{"formula": "HNEtMe adsorbed on bare NiAl(110)", "case": "intact molecule, surface coverage 1.08 nm^-2", "xc": "rev-vdW-DF2", "shortest bond from adsorbate N to surface Al [Å]": 2.13}
{"formula": "3C-SiC", "sg": "F-43m", "case": "In on C's site, charge +2, 3 unpaired electrons, no free-carrier scattering", "xc": "PBEsol (partly with r2SCAN force constants) + T-matrix and Boltzmann transport", "remark": "the same calculation in r2SCAN missed its lab check on dopants that give free carriers; the defect's scattering is probably a little low; leaves out scattering by the defect's spin or reorientation; may not be converged in the phonon mesh; from a small supercell, whose images affect the defect strongly", "threshold defect concentration (lowering the lattice thermal conductivity at 300 K by 10%) [cm⁻³]": 3.4e+18, "threshold defect concentration (lowering the lattice thermal conductivity at 300 K by 50%) [cm⁻³]": 4.5e+19}
{"formula": "zinc-blende AlAs", "sg": "F-43m", "case": "Ni on Al's site", "xc": "HSE06", "remark": "less sure for a partly filled d or f shell; a charge may not be stable; this method missed its lab check", "transition level above valence band (-1/-2) [eV]": 1.97, "transition level below conduction band (-1/-2) [eV]": 0.12}
{"formula": "diamond-cubic Ge", "sg": "Fd-3m", "case": "Ag on Ge's site, net spin 1 μB at charge -2 and 0 μB at charge -3", "xc": "HSE06", "mass-weighted displacement ΔQ between the charge states (-2/-3) [amu^½ Å]": 2.53, "largest displacement of an atom between the charge states (-2/-3) [Å]": 0.09}
{"formula": "cubic SiC (3C, F-43m) with 3.12% of the silicon atoms replaced by aluminum (1.5×10²¹ cm⁻³)", "case": "periodic arrangement of neutral dopant atoms, cell size and shape as in the undoped r2SCAN bulk", "xc": "r²SCAN", "remark": "the same calculation in HSE06 missed its lab check", "change from spin-orbit coupling in the optical effective mass (undoped host with as many holes in rigid bands) [%]": 0.0}
{"formula": "the gas-phase dissociation Ru(allyl)Br(CO)3⁻ (rearranged) → Ru(allyl)Br(CO)2⁻ + CO", "xc": "ωB97M-V//ωB97X-D3(BJ)", "remark": "not checked against measurements", "dissociation energy at 0 K [eV]": 0.50}
{"formula": "wurtzite-structure Al0.75Sc0.25N with 12.5% of its cation sites occupied by Lu", "case": "cell and ions relaxed to zero stress, single Al30Sc12Lu6N48 SQS cell", "xc": "LDA", "static permittivity perpendicular to c (at fixed strain)": 9.96, "static permittivity along c (at fixed strain)": 14.65}
{"formula": "a-ZrO2", "case": "reaction Zr-O + HCl → Zr-Cl + H-O of one molecule with one Zr-O bond, one site chosen for a low-lying TS, d(Zr–O) = 2 Å, ∠Zr–O–Zr = 146°, 6 O on the attacked Zr, 2 Zr on the leaving O", "xc": "PBE0-D3(BJ) on r2SCAN+rVV10 geometries", "remark": "not checked against measurements; a learned potential made the glass; other bonds change too; the search is unsure in glasses with a metal", "energy of the molecule beside the bond before it reacts (relative to the free gas and the empty glass) [eV]": 0.81}